DFT results

- cubic yttrium(III) oxide, O vacancy defect next to a substitutional Zr impurity at the Y site, charge -1, on the Y site with 6 O at 2.25 to 2.33 Å, atom: Y with 5 O at 2.23 to 2.34 Å, 2.3 Å from the defect: HSE06 ΔSCF on r2SCAN geometries (remark: such values missed their lab check, which had only other elements; the ground state's spin is unsure; less sure, as charge may have moved towards the hole) ΔE_B(Y 3d) relative to the same site in the perfect lattice -0.88 eV, Y 3d core-level shift with respect to the site-averaged pristine bulk value -0.91 eV